Formula; Case; Method; Remark; Result
unsupported (100) nanosheet comprising 6 cationic layers of m-ZrO₂ (P21/c); clean slab; r2SCAN+rVV10; not checked against measurements; "mean bond length in cation layer 1 (counted from the surface, mean of both faces) 2.086 Å; mean bond length in cation layer 2 (counted from the surface, mean of both faces) 2.139 Å; mean bond length in cation layer 3 (counted from the surface, mean of both faces) 2.144 Å"
free-standing Hf₀.₅Zr₀.₅O₂ slab (parent phase: polar orthorhombic Pca21, orientation: (111), cation layers: 6); polarization along the c axis, alternating Hf/Zr layers, bare surfaces; r2SCAN+rVV10; not checked against measurements; "mean bond length in cation layer 1 (counted from the polarization's positive face) 2.109 Å; mean bond length in cation layer 2 (counted from the polarization's positive face) 2.129 Å; mean bond length in cation layer 3 (counted from the polarization's positive face) 2.131 Å; mean bond length in cation layer 4 (counted from the polarization's positive face) 2.130 Å; mean bond length in cation layer 5 (counted from the polarization's positive face) 2.132 Å; mean bond length in cation layer 6 (counted from the polarization's positive face) 2.115 Å"
unsupported (101) slab of rutile SnO₂ (space group P42/mnm) containing 6 cation layers; ε∥ = +2% (biaxial), no surface passivation; r2SCAN+rVV10; not checked against measurements; "mean bond length in cation layer 1 (counted from the surface, mean of both faces) 2.051 Å; mean bond length in cation layer 2 (counted from the surface, mean of both faces) 2.076 Å; mean bond length in cation layer 3 (counted from the surface, mean of both faces) 2.076 Å"
free-standing HfO₂ slab (parent phase: polar orthorhombic Pca21, orientation: (111), cation layers: 4); spontaneous polarization along c, positive termination gains 1 F⁻ and negative termination has 1 O swapped for F, both per 45 Å²; r2SCAN+rVV10; not checked against measurements; "mean bond length in cation layer 1 (counted from the polarization's positive face) 2.111 Å; mean bond length in cation layer 2 (counted from the polarization's positive face) 2.129 Å; mean bond length in cation layer 3 (counted from the polarization's positive face) 2.130 Å; mean bond length in cation layer 4 (counted from the polarization's positive face) 2.106 Å"